[r2SCAN] tantalum hafnium niobium carbide (TaHf2NbC4) (Pmmm): formation energy per atom = 0.02 eV per atom
[PET-OMat-S (machine-learned potential)] GaAlBN3 (P6_3mc) (remark: doubtful: it includes the strain energy of another functional's geometry): formation energy per atom = -0.20 eV per atom
[PBE+D3(BJ)] magnesium tin oxide (MgSn3O4) (Pmm2): formation energy per atom = -1.56 eV per atom
[r2SCAN] barium strontium cadmium arsenide (BaSrCdAs2) (P3m1) (remark: doubtful: it includes the strain energy of another functional's geometry): formation energy per atom = -1.00 eV per atom
[PBE] bismuth fluoride (BiF3) (P6_3/mmc): formation energy per atom = -2.38 eV per atom [lab value: BiF3 (phase not stated): formation enthalpy -2.356 eV/atom (298.15 K)]
[AM05] Ag2HgSn intermetallic (F-43m): formation energy per atom = 0.10 eV per atom
[MACE-MPA-0 (machine-learned potential)] Sc2AlGa3N6 (Pm): formation energy per atom = -0.82 eV per atom
[MACE-MPA-0 (machine-learned potential)] NbMo7 (C2/m): formation energy per atom = -0.05 eV per atom
[AM05] yttrium scandium gallium nitride (YSc2Ga2N5) (Imm2) (remark: doubtful: it includes the strain energy of another functional's geometry): formation energy per atom = -1.25 eV per atom
[PET-OMat-S (machine-learned potential)] ruthenium nickel silicide (RuNi2Si6) (Immm): formation energy per atom = -0.37 eV per atom
[LDA] MgCNi3 (Pm-3m): formation energy per atom = -0.20 eV per atom
[LDA] zirconium hydride (ZrH4) (Cmcm): formation energy per atom = -0.36 eV per atom